Simulation summary

Ba2Ga6O11 [Pnnm], interstitial O | DD-RSH-CAM (remark: further charges may be stable) | (0/2-) charge transition level above the VBM: 4.15 eV | (0/2-) charge transition level below the CBM: 2.12 eV
CaY$_{2}$S$_{4}$ [Pnma, #62], F-on-S substitution, growth environment most conducive to this defect, lattice site 4c (0.03, 0.25, 0.88) | r2SCAN with HSE06 band edges (remark: further charges may be stable) | defect formation energy at mid-gap: -0.10 eV
Zr$_{2}$ON$_{2}$ [P1, #1], C-on-O substitution, 1a (0.29, 0.3, 0.82) | r2SCAN with HSE06 band edges (remark: further charges may be stable) | (4+/3+) charge transition level above the VBM: 0.97 eV | (4+/3+) charge transition level below the CBM: 1.68 eV | (3+/2+) charge transition level above the VBM: 1.29 eV | (3+/2+) charge transition level below the CBM: 1.36 eV | (2+/2-) charge transition level above the VBM: 1.45 eV | (2+/2-) charge transition level below the CBM: 1.20 eV
pseudowollastonite-type BaGeO3 [C2/c], As on Ge's site, site 8f at 0.12 0.46 0.25 | r2SCAN with HSE06 band edges | (+/-) charge transition level above the VBM: 3.66 eV | (+/-) charge transition level below the CBM: 1.76 eV